DFT results

Calculations on an N atom (bonded to 5 Ti at 2.05 to 2.17 Å; 3.5 Å from the defect's centre; in the electrode's outer plane) at Al on Hf's site (3.1 Å into the amorphous HfO2 from the electrode's outer plane) in a stack of TiN(001)/a-HfO2/TiN(001) stack with 5.2 extra O atoms per nm² with PBEsol ΔSCF on r2SCAN geometries (remark: atoms' shifts narrowly missed their lab check; one small model of the interface; the stack has a lower, rebuilt form; includes a wider rearrangement of the stack) yield a XPS binding-energy shift of N 1s from the same atom's defect-free value of -0.17 eV, a N 1s ΔBE, initial-state part (with defect minus without, same atom) of -0.22 eV and a ΔEB^final(N 1s), screening term only, vs. the same atom without the defect of 0.05 eV. Calculations on a single Ni adatom on Ru(0001), with a quarter layer of O in hcp hollows (2×2) (prior to any reaction with the substrate) with r2SCAN+rVV10 (remark: this method missed its lab check; the slab's magnetism may be an artefact) yield an adsorption energy relative to the isolated gas-phase atom (positive = exothermic) of 3.46 eV. Calculations on the ligand transfer F* + Al(CH3)3 → CH3* + AlF(CH3)2, which hands CH3 to the added Zr atom (originally bonded to 6 F) on β-ZrF4(100) with one added ZrF4 unit (periodic surface cell, 1.54 nm² in area) with r2SCAN+rVV10 yield an atomic charge of the reacting F atom at the transition state from Bader analysis of -0.73 e, an atomic charge of the reacting Zr atom at the transition state from Bader analysis of 2.73 e, an atomic charge of the reacting Al atom at the transition state from Bader analysis of 2.42 e and an atomic charge of the reacting C atom at the transition state from Bader analysis of -0.58 e. Calculations on the antiphase boundary on (110) in IrAl (Pm-3m) (with a shift of 1/2[1-11], after sliding sideways from the ideal structure) with r2SCAN (remark: this method missed its lab check) yield a fault energy per unit area of 576 mJ/m². Calculations on aluminium (Al) (Fm-3m, cubic) (relaxed [100] tensile loading at a fixed hydrostatic pressure of 8 GPa, with the pressurized crystal as the stress and strain reference) with r2SCAN yield a ΔH at tensile strain ε = 15% of 116.1 meV/atom. With r2SCAN+rVV10, we obtain for an unsupported 5-cation-layer (111) slab cleaved from ferroelectric o-HfO2 (Pca21) (spontaneous polarization along c, positive termination gains 1 F⁻ and negative termination gains 1 H⁺, both per 45 Å²) (remark: not checked against measurements) an average M–O_2c bond length on the negative polar face of 2.00 Å, a mean net atomic charge from Bader analysis for oxygen bonded to 2 cations on the face at the negative end of the polarisation of -1.28 e, an average M–O_3c bond length on the negative polar face of 2.14 Å, a mean net atomic charge from Bader analysis for oxygen bonded to 3 cations on the face at the negative end of the polarisation of -1.33 e, an average M–O_4c bond length on the negative polar face of 2.17 Å and a mean net atomic charge from Bader analysis for oxygen bonded to 4 cations on the face at the negative end of the polarisation of -1.33 e. With rev-vdW-DF2, we obtain for SiF3 adsorbed on Mo(321) (remark: this method missed its lab check) a formation energy relative to HF(g), SiH4(g) and H2(g) of -5.32 eV. With RPBE on rescaled rev-vdW-DF2 geometries, we obtain for a single B-for-W substitution 3.1 Å under the terminating Si plane of tetragonal WSi2(112) (B moves off-site on relaxation) (remark: the same calculation in rev-vdW-DF2 missed its lab check on pure metals; a host atom moved far off its site; metastable, as the impurity lies lower away from the site) a formation energy of substitutional B at the W site relative to BH3(g) − 3/2 H2(g) and W(s) of 2.30 eV and a segregation energy ΔE_seg referenced to a like site 5.1 Å beneath the surface (negative values favour this site) of -1.29 eV. With HSE06 on r2SCAN geometries, we obtain for an O atom (bonded to 3 In and 1 Ga; 2.88 Å from the defect) at an O vacancy holding one H (charge +1; as H on metal; the missing O was bonded to 1 In and 2 Ga; nearest metals Ga at 1.8 Å, In at 2.0 Å, Ga at 2.7 Å, Ga at 3.0 Å and In at 3.2 Å) in amorphous indium-gallium oxide (1:1 In:Ga) (remark: such values missed their lab check; a learned potential made the glass; the sign means little, as η is near 1) a C_Q (e²qQ/h) of ¹⁷O of 2.53 MHz. With r2SCAN + T-matrix and Boltzmann transport, we obtain for C on N's site in wurtzite AlN (P63mc) (charge -1, no free-carrier scattering, 1e20 defects/cm³, averaged over directions) (remark: this method missed its lab check on dopants that give free carriers; the defect's scattering is probably a little low; the change in the bonds probably reaches beyond the atoms calculated) a lattice thermal conductivity at 300 K with a boundary scattering length of 20 nm of 35.0 W/m·K, a lattice thermal conductivity at 300 K with a boundary scattering length of 100 nm of 92.9 W/m·K and a lattice thermal conductivity at 300 K with a boundary scattering length of 1000 nm of 197 W/m·K. With ωB97M-V//ωB97X-D3(BJ), we obtain for the gas-phase dissociative electron attachment e⁻ + MoO2(acac)2 → MoO(acac)2 + O⁻ (acac: acetylacetonato) (remark: not checked against measurements; far from the other functionals) a 0 K thermochemical limit for the reaction of 3.52 eV. With transition-state theory on RPBE//r2SCAN+rVV10, we obtain for the etch step (*CH2)(*O)2SiF + HF(g) → (*O)2SiF2 + *CH3 (HF breaking the Si-C back bond; CH2 in place of one of the site's O neighbours) on hydroxylated low-cristobalite SiO2(101) with 4.9 non-geminal silanols per nm² (periodic surface cell, 1.63 nm² in area) (remark: r2SCAN+rVV10 missed its lab check on barriers) a log10(rate/s⁻¹) per free site, from the gas at 1 Torr and 25 °C of -30.0, a log10(rate/s⁻¹) per free site, from the gas at 1 Torr and 250 °C of -16.1, a log10(rate/s⁻¹) per free site, from the gas at 1 Torr and 600 °C of -8.6, a log10 of the unimolecular rate constant in s⁻¹ at 25 °C, adsorbed state to transition state of -25.9, a log10 of the unimolecular rate constant in s⁻¹ at 250 °C, adsorbed state to transition state of -9.4 and a log10 of the unimolecular rate constant in s⁻¹ at 600 °C, adsorbed state to transition state of -0.5. Calculations on the reaction Ru(tmm)(CO)3 → C7H5O3Ru* + H* (by C-H scission, and then H2O leaves to the gas; Ru(tmm)(CO)3 = tricarbonyl(trimethylenemethane)ruthenium) at a full inhibitor layer of acetylacetone (enol) (bound by Hacac + OH* → C5H7O2* + H2O; 2.8 per nm²) on wz-CoO(0001) with 5.7 bridging OH nm⁻², as a model of the native oxide on cobalt (lateral cell area 1.40 nm², under 10 Pa of gas) with transition-state theory on rev-vdW-DF2//r2SCAN+rVV10 (remark: not checked against measurements; this method nearly closes the oxide's gap; with estimated vibrations) yield a log10 of the net turnover frequency in s⁻¹ at 150 °C, neglecting competing reactions of -23.1, a log10 of the net turnover frequency in s⁻¹ at 250 °C, neglecting competing reactions of -18.1 and a log10 of the net turnover frequency in s⁻¹ at 350 °C, neglecting competing reactions of -14.8. With HSE06 ΔSCF on r2SCAN geometries, we obtain for an O atom (neighbours Ga at 1.81 Å (which has 4 O), In at 2.09 Å (5 O), In at 2.15 Å (5 O), Zn at 2.37 Å (5 O)) in amorphous InGaZnO4 of low density (5.53 g/cm³) (defect-free, quenched sample 8) (remark: not checked against measurements; a learned potential made the glass) a XPS chemical shift ΔEb of the O 1s level relative to its mean in the defect-free film of 0.11 eV. Calculations on diffusion of interstitial hydrogen in rhombohedral perovskite lanthanum aluminium oxide (path: the lowest for long-range travel, charge +1) with r2SCAN (remark: rough, as the host's stress is far from linear; a rival form or path lies close; an unconfirmed saddle; not checked against measurements) yield a diffusion barrier at -1.5% volume change under isotropic (hydrostatic) strain of 0.233 eV, a diffusion barrier at +1.5% volume change under isotropic (hydrostatic) strain of 0.206 eV and an Em at +2% biaxial (001) in-plane strain of 0.201 eV. Calculations on an isolated pair of neutral Nb and Pd atoms (lowest electronic state found, head-on collision, by centre-of-mass energy) with scalar-relativistic MP2 (remark: not checked against measurements; less sure, as one determinant describes the pair poorly) yield a minimum interatomic separation R_min in a collision at 100 eV of 1.131 Å and a minimum interatomic separation R_min in a collision at 1000 eV of 0.685 Å. With one-shot HSE06 on r2SCAN+rVV10 orbitals and geometries, we obtain for a free-standing (-101) film of 5 cation layers cut from monoclinic (P21/c) ZrO2 (bare) (remark: this method missed its lab check; the k-mesh can miss a band edge) an ionisation potential from the bulk valence band maximum averaged over the two faces of 7.66 eV. With RPBE on r2SCAN geometries, we obtain for magnesium interstitial in amorphous Ti37Al27C36 (largest interstitial voids as initial sites, relaxed, arithmetic mean over sites) (remark: not checked against measurements; a learned potential made the glass) a formation energy with μ_Mg = E(bulk Mg) of 0.71 eV. With ωB97X-D3(BJ), we obtain for gaseous RhCp(SMe2)⁻ (doublet, anion of: (cyclopentadienyl)(dimethyl sulfide)rhodium) a net atomic charge of rhodium in the Hirshfeld scheme of -0.08 e, a net Hirshfeld charge on the C₅H₅ ligand of -0.70 e, a Hirshfeld charge on the dimethyl sulfide ligand of -0.22 e, a Hirshfeld spin population ρ_spin(Rh) of 0.80, an integrated spin density on the cyclopentadienyl moiety (Hirshfeld partitioning) of 0.13 and a Hirshfeld spin population on the dimethyl sulfide ligand of 0.08. With ωB97M-V/SMD//B3LYP-D4, we obtain for the second transition state in the aqueous cleavage of the Si-C bond of Si(OH)3-CH2SiH3 (a cluster model of SiC or SiCO) by F⁻ with NH4⁺ (3 further explicit waters, etchant at 1 mol/L, its parts already together, associative path; at this point: Si-C breaks and H transfer) a Si(central)–C(leaving) Wiberg index of 0.14, an intrinsic atomic orbital (IAO) charge on the Si center of 1.96 e and an IAO partial charge of the leaving carbon atom of -1.22 e. Calculations on an ordered monolayer of the thiol C8H18S (R-SH → RS* + ½ H2, R = octyl) on pristine Ir(111) (molecular coverage 4.49 nm⁻², 2 per periodic cell) with rev-vdW-DF2 (remark: not checked against measurements; a thicker slab probably binds a little more strongly) yield a ΔE_rxn per molecule (vs uncoated surface + gas, negative if favourable) of -2.35 eV and a grafting energy per unit area from the vapour onto the ungrafted surface (negative = favourable) of -10.5 eV/nm². With detailed balance with unit sticking on r2SCAN+rVV10//rev-vdW-DF2, we obtain for AlH(CH3)I adsorbed on Al-terminated θ-CuAl2(001) (remark: the same calculation in rev-vdW-DF2 missed its lab check on binding energies) a log10 of the desorption rate constant in s⁻¹ at 200 °C of -3.7, a log10 of the desorption rate constant in s⁻¹ at 300 °C of -0.1 and a log10 of the desorption rate constant in s⁻¹ at 400 °C of 2.4. Calculations on an O atom (bonded to 3 In and 1 Ga; 3.24 Å from the defect) at an O vacancy holding one H (charge -1; as H on metal; the missing O was bonded to 3 In and 1 Ga; nearest metals Ga at 1.6 Å, In at 1.7 Å, In at 2.3 Å, In at 2.5 Å and Ga at 3.7 Å) in amorphous 3:2:1 indium-gallium-zinc oxide with HSE06 on r2SCAN geometries (remark: such values missed their lab check; a learned potential made the glass; it may ionize in a larger cell; metals trap two of the electrons, and in HSE06 such forms are almost never as stable as charge +1) yield a C_Q (e²qQ/h) of ¹⁷O of -2.14 MHz. Calculations on the fluorine-on-oxygen substitutional defect in amorphous indium-gallium-zinc oxide (In:Ga:Zn molar ratio of 5:1:3) (O site with Zn–O = 2.06 Å and In–O = 2.09, 2.12, 2.46 Å before defect formation, EF = E_CBM, chemical potentials from ½F2 and ½O2) with HISS (remark: a learned potential made the glass; not checked against measurements; one site in one model) yield an energy of formation for charge state +1 of -1.20 eV and an energy of formation for charge state -1 of 0.29 eV.